First-principles data

DFT (r2SCAN) predicts that tetragonal Ca2Pt4AgGa3 (P-4m2, #115) has a nearest neighbours (Pt–Ga) of 2.43 Å, a nearest neighbours (Pt–Ag) of 2.68 Å and a nearest neighbours (Ca–Pt) of 3.09 Å.

DFT (r2SCAN) gives tetragonal PdPtCuIn (I-4m2, #119) a nearest neighbours (Pd–Cu) of 2.74 Å, a nearest neighbours (Pd–In) of 2.74 Å and a nearest neighbours (Pt–Cu) of 2.74 Å.

DFT (r2SCAN) gives Y5Ge3O (P63/mcm) a nearest neighbours (Y–O) of 2.50 Å and a nearest neighbours (Y–Ge) of 2.92 Å.

DFT (r2SCAN) predicts that orthorhombic RbKPuO4 (Cmcm, #63) has a nearest neighbours (Pu–O) of 1.88 Å, a nearest neighbours (Rb–O) of 2.81 Å and a nearest neighbours (K–O) of 2.88 Å.

DFT (r2SCAN) gives Y3Mg3Pt2Au (P-62m) a nearest neighbours (Mg–Au) of 2.75 Å, a nearest neighbours (Mg–Pt) of 2.84 Å and a nearest neighbours (Y–Pt) of 3.02 Å.

DFT (r2SCAN) predicts that Sc2InS (R3m) has a nearest neighbours (Sc–S) of 2.52 Å and a nearest neighbours (Sc–In) of 3.12 Å.

r2SCAN+rVV10 gives Tl3In2I5 (C2/m) a nearest neighbours (In–I) of 3.44 Å and a nearest neighbours (Tl–I) of 3.47 Å.

DFT (r2SCAN) gives MgHfPd3 (Cm) a nearest neighbours (Mg–Pd) of 2.64 Å and a nearest neighbours (Hf–Pd) of 2.69 Å.

DFT (r2SCAN) gives Ti2V3Ni (R-3m) a nearest neighbours (V–V) of 2.43 Å, a nearest neighbours (V–Ni) of 2.50 Å and a nearest neighbours (Ti–Ni) of 2.85 Å.

DFT (r2SCAN) predicts that tetragonal Ca2Rh4InGe3 (P-4m2, #115) has a nearest neighbours (Rh–Ge) of 2.42 Å, a nearest neighbours (Rh–In) of 2.60 Å and a nearest neighbours (Ca–Rh) of 3.20 Å.

r2SCAN+U+rVV10 gives triclinic Fe3IBr7 (P1, #1) a nearest neighbours (Fe–Br) of 2.51 Å and a nearest neighbours (Fe–I) of 2.79 Å.

DFT (r2SCAN) gives AgPdO2 (Pmmm) a nearest neighbours (Pd–O) of 2.01 Å and a nearest neighbours (Ag–O) of 2.17 Å.